Simulation summary

* Cd2GeS4 [I-4]: r²SCAN formation energy from the elements -0.63 eV atom⁻¹
* LaY$_{3}$S$_{6}$ [R-3, #148]: r2SCAN+rVV10 mass density 3.71 g/cm³, E$_{compound}$ − E$_{competing}$ phases 122 meV atom⁻¹, cohesion energy 5.92 eV atom⁻¹